r²SCAN+rVV10 gives Fm-3m Al(111) on Pnma BaBr2(100), fit 2 (remark: this method failed a lab check: work of separation) a W_sep of 0.299 J/m^2. r²SCAN+rVV10 gives an orthorhombic Ca2Sn(001)/cubic Si(100) junction a W_sep of 1.84 J/m^2, a shortest distance across the interface of 2.62 Å and an interface dipole potential step ΔV of -1.79 eV. r²SCAN+rVV10 gives a cubic LiCl(100)/cubic GaP(110) junction, fit 2 a W_sep of 0.203 J/m^2, a shortest distance across the interface of 2.42 Å and an interface dipole potential step ΔV of -0.826 eV. r²SCAN+rVV10 predicts that F-43m CdS(110) on P213 ZrOS(110) has a W_sep of 1.26 J/m^2, a shortest distance across the interface of 2.40 Å and an interface dipole potential step ΔV of 0.159 eV. r²SCAN+rVV10 gives Fm-3m MgO(100) on Fm-3m CsF(100), fit 2 a W_sep of 0.325 J/m^2, a shortest distance across the interface of 2.00 Å and an interface dipole potential step ΔV of 1.07 eV. r²SCAN+rVV10 predicts that a hexagonal TaS2(0001)/hexagonal V2AlC(0001) junction has a W_sep of 3.16 J/m^2, a shortest distance across the interface of 2.25 Å and a junction contact potential of 1.22 eV. r²SCAN+rVV10 predicts that a tetragonal In(101)/cubic Li2S(111) junction (remark: this method failed a lab check: work of separation) has a W_sep of 0.386 J/m^2. r²SCAN+rVV10 predicts that an orthorhombic AuSn4(010)/hexagonal BN(0001) junction, fit 2 (remark: this method failed a lab check: work of separation) has a W_sep of 0.384 J/m^2. r²SCAN+rVV10 predicts that a cubic TiN(100)/4H SiC(10-10) junction (remark: this method failed a lab check: work of separation) has a W_sep of 1.90 J/m^2. r²SCAN+rVV10 predicts that a hexagonal BeO(10-10)/hexagonal MgTe(10-10) junction has a W_sep of 0.656 J/m^2, a shortest distance across the interface of 2.05 Å and an interface dipole potential step ΔV of -1.61 eV. r²SCAN+rVV10 gives a tetragonal BiOBr(001)/orthorhombic CaTiO3(010) junction a W_sep of 0.414 J/m^2, a shortest distance across the interface of 2.98 Å and an interface dipole potential step ΔV of -0.770 eV. r²SCAN+rVV10 gives a W(110) (Im-3m)/orthorhombic Co2Si(100) junction, fit 2 a W_sep of 5.58 J/m^2, a shortest distance across the interface of 2.32 Å and a junction contact potential of 0.968 eV. r²SCAN+rVV10 gives the LiF(001)/Ir(001) interface (remark: this method failed a lab check: a work of adhesion's change between two substrates) a W_sep of 0.440 J/m^2, an adhesion energy Wad (capped at twice the metal's surface energy) of 0.442 J/m^2 and an angle of contact of 151 deg. r²SCAN+rVV10 predicts that BL PtTe2 (remark: this method failed a lab check: work of separation) has a work of separation W_sep of 0.385 J/m^2. r²SCAN+rVV10 predicts that a hexagonal ZnO(11-20)/hexagonal InN(10-10) junction has a W_sep of 1.47 J/m^2, a shortest distance across the interface of 1.97 Å and an interface dipole potential step ΔV of 0.314 eV. r²SCAN+rVV10 predicts that a cubic ZrC(100)/cubic LuMg(100) junction has a W_sep of 2.39 J/m^2, a shortest distance across the interface of 2.34 Å and a junction contact potential of 0.690 eV. r²SCAN+rVV10 predicts that a hexagonal Mg(0001)/W(111) (Pm-3n) junction has a W_sep of 2.99 J/m^2, a shortest distance across the interface of 2.67 Å and a junction contact potential of -0.633 eV. r²SCAN+rVV10 gives F-43m InAs(110) on F-43m BeSe(110) a W_sep of 0.199 J/m^2, a shortest distance across the interface of 2.29 Å and an interface dipole potential step ΔV of -0.0918 eV. r²SCAN+rVV10 gives Fm-3m Al(100) on Fm-3m NaI(110), fit 4 (remark: this method failed a lab check: work of separation) a W_sep of 0.291 J/m^2. r²SCAN+rVV10 gives a cubic SrS(100)/tetragonal KN3(001) junction a W_sep of 0.496 J/m^2, a shortest distance across the interface of 2.74 Å and an interface dipole potential step ΔV of 0.231 eV. r²SCAN+rVV10 predicts that a cubic LiCl(100)/orthorhombic GeAsSe(001) junction has a W_sep of 0.294 J/m^2, a shortest distance across the interface of 2.96 Å and an interface dipole potential step ΔV of 0.0910 eV. r²SCAN+rVV10 gives a cubic RbCl(100)/orthorhombic Ca2SnO4(010) junction, fit 3 a W_sep of 0.770 J/m^2, a shortest distance across the interface of 2.63 Å and an interface dipole potential step ΔV of -0.223 eV. r²SCAN+rVV10 gives a hexagonal Zr(0001)/cubic TmIn3(111) junction a W_sep of 2.90 J/m^2, a shortest distance across the interface of 3.10 Å and a junction contact potential of 0.261 eV. r²SCAN+rVV10 gives an orthorhombic Al4CO4(010)/tetragonal MgF2(101) junction a W_sep of 1.48 J/m^2, a shortest distance across the interface of 1.72 Å and an interface dipole potential step ΔV of 0.977 eV.